Na4LiI5 [R-3m], +2% biaxial strain in the (11-20) plane by HSE06 → theoretical smallest direct gap 4.559 eV, energy relative to the unstrained cell 2.314 meV/atom, mean in-plane stress, positive in tension 0.561 GPa
tetragonal Ti4CoNi8Al3 [P4/mmm, #123], at 8 GPa by r2SCAN → volume 12 Å³/atom
tetragonal Hf3Co4Ga [P4/mmm, #123] by BLYP → density of states within about 0.2 eV of the Fermi level 0.802 states/eV per atom, spin polarisation near the Fermi level 1.87 %, largest spin moment on one atom 0.446 μB
cubic TaNiAgAl [F-43m, #216] by EAM (force field) → lowest optical phonon at the zone centre (negative if imaginary) 123.6 cm⁻¹